Calculated properties

In experiments on ZnSe (F-43m), the ionisation energy is 6.7 eV (approximate). Within HSEsol, the (11-20) surface of ZnSe (space group R3m) (4.0 Å film) is found to have an ionization potential (IP) of 6.63 eV.

The (010) surface of Pb₂Cd₂S₃Te (space group Cm) (t_film = 4.1 Å) was studied in HSEsol+SOC, where its ionization potential (IP) equals 5.75 eV.

Within r2SCAN, the (010) surface of NbVO₅ (space group P2₁/m) (t_film = 5.5 Å) is found to have an ionization potential (IP) of 7.49 eV.

The (101̄0) surface of MgCdZnSe₃ (space group P6₃mc) (t_film = 10.8 Å) was studied in HSE06, where its ionization potential (IP) equals 6.28 eV.

A sheet of AlSCl (space group P3m1) (3 layers) was studied in SG4 (remark: doubtful), where its ionization potential (IP) equals 7.65 eV.

Within PBEsol, a thin film exposing the (001) face of Ba₄PbAt₄ (~11 Å thick, indexed on the ordered crystal's axes, outermost At replaced by Br) is found to have an ionization potential (IP) of 2.89 eV.

A 2D sheet of SbBO₃ (space group P1̄) (1-layer-thick film) was studied in rVV10, where its ionization potential (IP) equals 5.98 eV.

The (110) surface of Rb₂MgCdF₆ (space group Fm3̄m) (t_film = 9.0 Å) was studied in BLYP+D3(BJ), where its ionization potential (IP) equals 6.55 eV.

Within HSE06, a 2D sheet of ScOCl is found to have an ionization potential (IP) of 9.32 eV.

The (10-10) surface of MgZn2F6 (space group P-31m) (4.4 Å film) was studied in vdW-DF3-opt2, where its ionization potential (IP) equals 8.09 eV.

The (001) surface of Ca₂BiF (space group P2₁/c) (t_film = 6.9 Å) was studied in HISS, where its ionization potential (IP) equals 3.87 eV.

The (101) surface of Li₄IrO₄ (space group I4/m) (t_film = 9.8 Å) was studied in r2SCAN+D3(BJ)-ATM (remark: not the ground state), where its ionization potential (IP) equals 4.43 eV.

The (112̄0) surface of HgZn₄SeTe₄ (space group R3m) (t_film = 8.6 Å) was studied in TM, where its ionization potential (IP) equals 5.28 eV.

The (10-10) surface of Pb3SnS4 (space group R-3m) (6.0 Å film) was studied in r2SCAN, where its ionization potential (IP) equals 4.41 eV.

A thin film exposing the (101̄0) face of PbSnS₂ (roughly 8 Å in thickness, a {211} face of the cubic parent, outermost lead substituted with zinc) was studied in HSE06, where its ionization potential (IP) equals 5.01 eV.

The (010) surface of Cs₂Cd₂OSe₂ (space group C2/m) (t_film = 8.7 Å) was studied in HSE06, where its ionization potential (IP) equals 4.84 eV.

The (100) surface of CsRb₄F₅ (space group C2/m) (t_film = 17.4 Å) was studied in r2SCAN, where its ionization potential (IP) equals 5.42 eV.

The (101̄0) surface of Pb₄S₂SeTe (space group R3̄m) (t_film = 5.0 Å) was studied in PBEsol, where its ionization potential (IP) equals 4.82 eV.

Within LDA, a 2D sheet of CaSn₂S₅ (space group Pmmn) (number of layers: 3) is found to have an ionization potential (IP) of 6.44 eV.

The (100) surface of TlSe-type InGaTe₂ (space group I4/mcm) (t_film = 12.4 Å) was studied in HSE06, where its ionization potential (IP) equals 5.36 eV.

A sheet of Cu2CrS4 (space group P-42m) (3 layers) was studied in r2SCAN+rVV10, where its ionization potential (IP) equals 5.59 eV.

Within HSE06, the (100) surface of InGa₅N₆ (space group C2) (t_film = 4.9 Å) is found to have an ionization potential (IP) of 6.27 eV.

Within LDA, the (110) surface of Pb₂SeTe (space group P2/m) (t_film = 11.5 Å) is found to have an ionization potential (IP) of 4.92 eV.

The (100) surface of AuGaSe₂ (space group Pna2₁) (t_film = 10.1 Å) was studied in TASK, where its ionization potential (IP) equals 5.40 eV.

Within r2SCAN, the (100) surface of Cs₂VOF₅ (space group I4mm) (t_film = 12.4 Å) is found to have an ionization potential (IP) of 7.93 eV.

Within r2SCAN, the (112̄0) surface of In₂Ga₂N₃As (space group R3m) (t_film = 7.1 Å) is found to have an ionization potential (IP) of 5.12 eV.

A 2D sheet of Mg₂MnCl₆ (space group C2/m) (number of layers: 2) was studied in r2SCAN+rVV10, where its ionization potential (IP) equals 6.89 eV.

Within HSE06, the (100) surface of MgCu2SiS4 (space group I-42m) (13.4 Å film) is found to have an ionization potential (IP) of 6.52 eV.

Within AM05, the (110) surface of BaCrO₄ (space group I4₁/amd) (t_film = 8.3 Å) is found to have an ionization potential (IP) of 6.41 eV.

Within PBEsol, the (112̄0) surface of HgZnO₂ (space group R3̄m) (t_film = 4.8 Å) is found to have an ionization potential (IP) of 5.55 eV.

The (010) surface of Cu₂CdGeSSe₃ (space group Cm) (t_film = 4.0 Å) was studied in r2SCAN+D3(BJ), where its ionization potential (IP) equals 5.78 eV.

The (100) surface of BaMgBiF (space group P4/nmm) (13.9 Å film) was studied in LDA, where its ionization potential (IP) equals 3.48 eV.